With ωB97M-V/SMD//B3LYP-D4, we obtain for Si-N bond breaking by H3PO4(aq) plus H3O⁺(aq) in SiCN modeled as a Si(CH3)(OH)2-NHSiH3 cluster (3 further explicit waters, etchant at 1 mol/L, its parts already together, associative path) (remark: this method missed its lab check) a Gibbs energy of the reactant complex relative to the separated reactants (25 °C) of 7.7 kJ/mol, a Gibbs energy of the first transition state relative to the separated reactants (Si-O forms, 25 °C) of 42.2 kJ/mol, a Gibbs energy of the intermediate relative to the separated reactants (adduct, 25 °C) of 12.6 kJ/mol and a Gibbs energy of the product complex relative to the separated reactants (25 °C) of -51.6 kJ/mol. With r²SCAN-D4/SMD//B3LYP-D4, we obtain for aqueous acid attack by H3O⁺ on cluster-modeled InN (InCl2(H2O)-NHIn(OH)2(H2O)) with hydrolytic In-N bond rupture (3 further explicit waters, etchant at 1 mol/L, hydrolysis) (remark: this method missed its lab check; includes the metal's uptake of water; the metal may hold too few waters; forms with a further bridge, which can be much lower, were left out) a Gibbs energy of the reactant complex relative to the separated reactants (25 °C) of -65.5 kJ/mol, a Gibbs energy of the transition state relative to the separated reactants (In-N breaks and H transfer, 25 °C) of -0.4 kJ/mol and a Gibbs energy of the product complex relative to the separated reactants (25 °C) of -80.3 kJ/mol. With ωB97M-V/SMD//B3LYP-D4, we obtain for ScF2(H2O)–NHSc(OH)2(H2O) + H2O (aqueous Sc–N cleavage, ScN cluster model) (3 further explicit waters, in pure water, hydrolysis) (remark: this method missed its lab check; includes the metal's uptake of water; the metal may hold too few waters; forms with a further bridge, which can be much lower, were left out) a Gibbs energy of the reactant complex relative to the separated reactants (25 °C) of -82.8 kJ/mol, a Gibbs energy of the transition state relative to the separated reactants (Sc-N breaks and H transfer, 25 °C) of -37.7 kJ/mol and a Gibbs energy of the product complex relative to the separated reactants (25 °C) of -147.2 kJ/mol. With LC-ωPBE-D3(BJ)/SMD//B3LYP-D4, we obtain for the wet-etch step in which aqueous Cl⁻ breaks the Mo-O bond of the MoO3 cluster model MoO2(OH)-OMoO2OH (3 further explicit waters, etchant at 1 mol/L, a path on which the metal first binds the new group) (remark: this method missed its lab check; includes the metal's uptake of water; the metal may hold too few waters; forms with a further bridge, which can be much lower, were left out) a Gibbs energy of the reactant complex relative to the separated reactants (25 °C) of -17.8 kJ/mol, a Gibbs energy of the first transition state relative to the separated reactants (Mo-Cl forms, 25 °C) of 2.0 kJ/mol, a Gibbs energy of the intermediate relative to the separated reactants (with the bond whole and a new group other than water on the metal, 25 °C) of -18.0 kJ/mol and a Gibbs energy of the product complex relative to the separated reactants (25 °C) of 4.2 kJ/mol. With ωB97M-V/C-PCM//B3LYP-D4, we obtain for aqueous Mo-O scission with HF2⁻ as the etching species (MoO2(OH)-OMoO2OH cluster for MoO3) (2 further explicit waters, etchant at 1 mol/L, a path on which the metal first binds the new group) (remark: this method missed its lab check; includes the metal's uptake of water; the metal may hold too few waters; forms with a further bridge, which can be much lower, were left out) a Gibbs energy of the reactant complex relative to the separated reactants (25 °C) of -48.0 kJ/mol, a Gibbs energy of the first transition state relative to the separated reactants (Mo-F forms, 25 °C) of -46.4 kJ/mol, a Gibbs energy of the first intermediate relative to the separated reactants (with the bond whole and a new group other than water on the metal, 25 °C) of -68.4 kJ/mol, a Gibbs energy of the second transition state relative to the separated reactants (Mo-F forms and H transfer, 25 °C) of -53.7 kJ/mol, a Gibbs energy of the second intermediate relative to the separated reactants (with the bond whole and a new group other than water on the metal, 25 °C) of -80.3 kJ/mol and a Gibbs energy of the third transition state relative to the separated reactants (H transfer, 25 °C) of -54.3 kJ/mol. Calculations on the Si-O bond-breaking step in wet etching of low-k OSG (modeled by the Si(CH3)F2-OSiH3 cluster) by HF plus H3O⁺ in water (3 further explicit waters, etchant at 1 mol/L, its parts already together, associative path) with PBE0-D3(BJ)/SMD//B3LYP-D4 (remark: this method missed its lab check) yield a Gibbs energy of the reactant complex relative to the separated reactants (25 °C) of 36.7 kJ/mol, a Gibbs energy of the first transition state relative to the separated reactants (Si-F forms and H transfer, 25 °C) of 70.6 kJ/mol, a Gibbs energy of the first intermediate relative to the separated reactants (adduct, 25 °C) of 67.8 kJ/mol, a Gibbs energy of the second transition state relative to the separated reactants (2 H transfers, 25 °C) of 63.3 kJ/mol, a Gibbs energy of the second intermediate relative to the separated reactants (adduct, 25 °C) of 54.4 kJ/mol and a Gibbs energy of the third transition state relative to the separated reactants (Si-O breaks, 25 °C) of 61.9 kJ/mol. Calculations on the aqueous oxidation of the Si-H bond of SiH-H on an edge of a ten-atom cage cut from silicon and capped with H, as on a (100) face (a cluster model of silicon) by H2O2 with F⁻ (3 further explicit waters, etchant at 1 mol/L, its parts already together, multistep oxidation) with r²SCAN-D4/SMD//B3LYP-D4 (remark: this method missed its lab check) yield a Gibbs energy of the reactant complex relative to the separated reactants (25 °C) of 25.3 kJ/mol, a Gibbs energy of the first transition state relative to the separated reactants (Si-O forms and 2 H transfers, 25 °C) of 63.2 kJ/mol, a Gibbs energy of the intermediate relative to the separated reactants (adduct, 25 °C) of 62.9 kJ/mol, a Gibbs energy of the second transition state relative to the separated reactants (H-O forms, Si-H breaks, O-O breaks and H transfer, 25 °C) of 76.7 kJ/mol and a Gibbs energy of the product complex relative to the separated reactants (25 °C) of -400.0 kJ/mol. With ωB97M-V/C-PCM//B3LYP-D4, we obtain for the aqueous cleavage of the Sc-N bond of Sc(OH)F(H2O)-NHSc(OH)2(H2O) (a cluster model of ScN) by H2O2 (keeping its O-O bond) (3 further explicit waters, etchant at 1 mol/L, a path on which the metal first binds the new group) (remark: this method missed its lab check; includes the metal's uptake of water; the metal may hold too few waters; forms with a further bridge, which can be much lower, were left out) a Gibbs energy of the reactant complex relative to the separated reactants (25 °C) of -93.2 kJ/mol, a Gibbs energy of the first transition state relative to the separated reactants (Sc-O forms and H transfer, 25 °C) of -63.5 kJ/mol, a Gibbs energy of the intermediate relative to the separated reactants (with the bond whole and a new group other than water on the metal, 25 °C) of -115.7 kJ/mol, a Gibbs energy of the second transition state relative to the separated reactants (Sc-N breaks and H transfer, 25 °C) of -64.8 kJ/mol and a Gibbs energy of the product complex relative to the separated reactants (25 °C) of -173.2 kJ/mol. Calculations on the aqueous cleavage of the Mo-O bond of MoO2(OH)-OMoO2OH (a cluster model of MoO3) by HF (1 further explicit water, etchant at 1 mol/L, a path on which the metal first binds the new group) with LC-ωPBE-D3(BJ)/SMD//B3LYP-D4 (remark: this method missed its lab check; includes the metal's uptake of water; the metal may hold too few waters; forms with a further bridge, which can be much lower, were left out) yield a Gibbs energy of the reactant complex relative to the separated reactants (25 °C) of 20.4 kJ/mol, a Gibbs energy of the first transition state relative to the separated reactants (Mo-F forms and H transfer, 25 °C) of 29.2 kJ/mol, a Gibbs energy of the intermediate relative to the separated reactants (with the bond whole and a new group other than water on the metal, 25 °C) of -17.6 kJ/mol and a Gibbs energy of the product complex relative to the separated reactants (25 °C) of 25.0 kJ/mol. Calculations on Si–Si bond cleavage in the silicon cluster model Si(SiH3)3-SiH3 by HF2⁻ in the presence of NH4⁺ in aqueous solution (3 further explicit waters, etchant at 1 mol/L, its parts already together, direct path with no adduct) with ωB97M-V/SMD//B3LYP-D4 (remark: this method missed its lab check) yield a Gibbs energy of the reactant complex relative to the separated reactants (25 °C) of 31.7 kJ/mol, a Gibbs energy of the transition state relative to the separated reactants (Si-F forms, Si-Si breaks and H transfer, 25 °C) of 135.7 kJ/mol and a Gibbs energy of the product complex relative to the separated reactants (25 °C) of -32.9 kJ/mol. Calculations on the aqueous cleavage of the Si-O bond of Si(OH)3-OC2H5 (a cluster model of deposited SiO2) by H3PO4 (3 further explicit waters, etchant at 1 mol/L, associative path) with PBE0-D3(BJ)/SMD//B3LYP-D4 (remark: this method missed its lab check) yield a Gibbs energy of the reactant complex relative to the separated reactants (25 °C) of 2.1 kJ/mol, a Gibbs energy of the first transition state relative to the separated reactants (Si-O forms and H transfer, 25 °C) of 56.4 kJ/mol, a Gibbs energy of the intermediate relative to the separated reactants (adduct, 25 °C) of 51.1 kJ/mol, a Gibbs energy of the second transition state relative to the separated reactants (Si-O breaks, 25 °C) of 54.5 kJ/mol and a Gibbs energy of the product complex relative to the separated reactants (25 °C) of 2.1 kJ/mol. Calculations on the aqueous cleavage of the Ge-Ge bond of GeH2-Ge on an edge of a ten-atom cage cut from germanium and capped with H, as on a (100) face (a cluster model of germanium) by F⁻ (3 further explicit waters, etchant at 1 mol/L, direct path with no adduct) with PBE0-D3(BJ)/SMD//B3LYP-D4 (remark: this method missed its lab check) yield a Gibbs energy of the reactant complex relative to the separated reactants (25 °C) of 30.3 kJ/mol, a Gibbs energy of the first intermediate relative to the separated reactants (with the bond broken and a new group on the center, 25 °C) of 134.5 kJ/mol, a Gibbs energy of the second intermediate relative to the separated reactants (with the bond broken and a new group on the center, 25 °C) of 140.7 kJ/mol, a Gibbs energy of the third transition state relative to the separated reactants (Ge-F breaks and H transfer, 25 °C) of 159.4 kJ/mol and a Gibbs energy of the product complex relative to the separated reactants (25 °C) of 101.4 kJ/mol. With ωB97M-V/C-PCM//B3LYP-D4, we obtain for aqueous Si-Br scission on post-halogen-etch Si (Si(SiH3)3-Br cluster) with F⁻ as the attacking species (6 further explicit waters, etchant at 1 mol/L, associative path) (remark: this method missed its lab check) a Gibbs energy of the reactant complex relative to the separated reactants (25 °C) of 25.2 kJ/mol, a Gibbs energy of the intermediate relative to the separated reactants (adduct, 25 °C) of -42.5 kJ/mol and a Gibbs energy of the product complex relative to the separated reactants (25 °C) of -57.6 kJ/mol. Calculations on aqueous Ge-Si scission with HF2⁻ as the etching species (GeH2(SiH3)-SiH3 cluster for SiGe) (2 further explicit waters, etchant at 1 mol/L, direct path with no adduct) with PBE0-D3(BJ)/SMD//B3LYP-D4 (remark: this method missed its lab check) yield a Gibbs energy of the reactant complex relative to the separated reactants (25 °C) of 27.4 kJ/mol, a Gibbs energy of the transition state relative to the separated reactants (Ge-F forms, Ge-Si breaks and H transfer, 25 °C) of 161.8 kJ/mol and a Gibbs energy of the product complex relative to the separated reactants (25 °C) of 37.9 kJ/mol. With ωB97M-V/C-PCM//B3LYP-D4, we obtain for the reaction in which HO2⁻ in water oxidizes the silicon–silicon bond of the Si model cluster SiH2(SiH3)-SiH3 (2 further explicit waters, etchant at 1 mol/L, multistep oxidation) (remark: this method missed its lab check) a Gibbs energy of the reactant complex relative to the separated reactants (25 °C) of 27.7 kJ/mol, a Gibbs energy of the intermediate relative to the separated reactants (with the bond whole, 25 °C) of 16.4 kJ/mol, a Gibbs energy of the second transition state relative to the separated reactants (Si-O forms, Si-Si breaks, O-O breaks and H transfer, 25 °C) of 46.5 kJ/mol and a Gibbs energy of the product complex relative to the separated reactants (25 °C) of -499.6 kJ/mol. Calculations on SiGe oxide etching by HF2⁻(aq) (cluster Ge(OH)3-OSiH3, Ge-O bond broken) (no further explicit waters, etchant at 1 mol/L, associative path) with LC-ωPBE-D3(BJ)/SMD//B3LYP-D4 (remark: this method missed its lab check; with so few waters the separated reactants lie too high, so the etchant seems too reactive) yield a Gibbs energy of the reactant complex relative to the separated reactants (25 °C) of 1.9 kJ/mol, a Gibbs energy of the first transition state relative to the separated reactants (Ge-F forms, 25 °C) of 12.6 kJ/mol, a Gibbs energy of the intermediate relative to the separated reactants (adduct, 25 °C) of 2.9 kJ/mol, a Gibbs energy of the second transition state relative to the separated reactants (Ge-O breaks and H transfer, 25 °C) of 31.7 kJ/mol and a Gibbs energy of the product complex relative to the separated reactants (25 °C) of -15.6 kJ/mol.